Within DFT (r2SCAN), ZrTiSi2 [No. 26] (+2% strain along [001], no Poisson relaxation) is found to have a theoretical band gap of 0.00 eV.
In the lab, YTaO4 (phase not stated) shows an optical gap of 5.0 eV (luminescence excitation spectrum). YTaO4 [No. 119] was studied in HSE06@PBE, where its theoretical band gap equals 4.39 eV.
When GaS (P63/mmc) is measured, the band gap is 2.5 eV. β-GaS [P63/mmc] was studied in hybrid DFT (HSE06), where its theoretical band gap equals 2.28 eV.
Within WC, WCo7 [P4/mmm] is found to have a theoretical band gap of 0.00 eV.
Within DFT (r2SCAN), Cs2NaLaCl6 [No. 123] (2 GPa) is found to have a theoretical band gap of 4.28 eV.
Within PW91, CaTiCd4Sb4 [P2/m] is found to have a theoretical band gap of 0.00 eV.
Within MS2, BaAl2TiO6 [No. 155] is found to have a theoretical band gap of 1.68 eV.
SnWO5 [I4mm] was studied in HSE06@PBE, where its theoretical band gap equals 4.03 eV.
Within r²SCAN+rVV10, LuAlO3 [No. 161] is found to have a theoretical band gap of 6.15 eV.
Measurements on unstrained InGaO3 (β-Ga2O3 type, C2/m) find a band gap of 3.3 eV (approximate). Within HSE06@PBE, hexagonal InGaO3 [No. 194] (under biaxial strain of -1% in the (0001) plane) is found to have a theoretical band gap of 3.24 eV.
Within GW (G0W0@PBE), Cs2S [Fm-3m] is found to have a theoretical band gap of 3.22 eV.
Within r²SCAN+rVV10, CuSn3O4 [No. 99] (under biaxial strain of +1.6% in the (001) plane) is found to have a theoretical band gap of 0.00 eV.
When YScO3 (amorphous) is measured, the band gap is 6.0 eV (film). YScO3 [No. 194] (+2.4% biaxial strain parallel to (10-10), zero out-of-plane strain) was studied in revPBE, where its theoretical band gap equals 3.23 eV.
Zr2GeSiO8 [No. 115] was studied in DFT (LDA), where its theoretical band gap equals 4.98 eV.
BaCeO2F2 [No. 160] (under biaxial strain of +1% in the (10-10) plane) was studied in DFT (PBE), where its theoretical band gap equals 1.83 eV.
Within r²SCAN+D3(BJ), NbReS2Se2 [No. 187] (+2% axial strain in the [1-100] direction) is found to have a theoretical band gap of 0.00 eV.
Within HSE06@PBE, PbCdSSe [No. 156] is found to have a theoretical band gap of 1.56 eV.
H2TaNbO6 [No. 148] was studied in mBJ, where its theoretical band gap equals 3.00 eV.
Within DFT (PBEsol), HfZr3O8 [Cmmm] (at 2 GPa) is found to have a theoretical band gap of 3.37 eV.
Cd2SSe [No. 115] (applied [100]–[001] shear of +3.6%) was studied in PBE0@PBE, where its theoretical band gap equals 2.31 eV.
Within PW91, Ta2V2CN3 [No. 187] is found to have a theoretical band gap of 0.00 eV.
Within DFT (PBEsol), YSc3InN5 [No. 160] is found to have a theoretical band gap of 0.42 eV.
Experiment gives SrRuO3 (Pnma) at ambient pressure a band gap of 0 eV (a metal, no gap). Within DFT (LDA), SrRuO3 [No. 74] (5 GPa) is found to have a theoretical band gap of 0.00 eV.
Within hybrid DFT (HSE06), W2CrS6O3 [No. 65] is found to have a theoretical band gap of 0.00 eV.
Within HSE06@PBE, Al2InGaO6 [R3] (+2% biaxial strain in the (0001) plane) is found to have a theoretical band gap of 4.18 eV.
Within DFT (PBEsol), ScNbInC [No. 187] is found to have a theoretical band gap of 0.00 eV.
Within HSE06@PBE, CaCN2 [R-3m] is found to have a theoretical band gap of 4.81 eV.
ZrBr4 [P2/c] (+3% biaxial strain in the (001) plane) was studied in HSE06@PBE, where its theoretical band gap equals 4.25 eV.
InGa4AlP6 [No. 8] (under biaxial strain of +0.5% in the (100) plane) was studied in HSE06@PBE, where its theoretical band gap equals 2.14 eV.
Rb2SnF6 [No. 164] was studied in HSE06@PBE, where its theoretical band gap equals 7.48 eV.
Within mBJ, PbS2O5 [No. 14] (lattice parameters set to PbSe2O5 values) is found to have a theoretical band gap of 5.22 eV.
In the lab, Si0.5Ge0.5 (alloy, amorphous) shows an optical gap of 1.43 eV (film, hydrogenated a-Si,Ge:H, about 50 at.% Ge, magnetron sputtered, Tauc plot). SiGe [Pmm2] (+1.5% biaxial strain in the (001) plane) was studied in DFT (r2SCAN), where its theoretical band gap equals 0.51 eV.